Computed values

* Y₂Pd₃AlSi₄ (P-4m2): r²SCAN colour CIELAB (L*) 75, colour CIELAB (a*) -2, colour CIELAB (b*) 2, colour CIELAB (C*) 3